{"formula": "rutile (titanium dioxide)", "case": "titanium-site copper, charge -2, spin 1/2, about C2h symmetry, nucleus: Ti with 6 O at 1.85 to 2.12 Å, 3.44 Å from the atom with the most spin, mean of 2 alike", "xc": "DD-PBE0 on HSE06 geometries", "remark": "hardly checked against measurements for such a metal", "isotropic hyperfine parameter a for ⁴⁷Ti [MHz]": -1.06, "axial component of the ⁴⁷Ti hyperfine tensor, (A∥ − a_iso)/2 [MHz]": -0.36}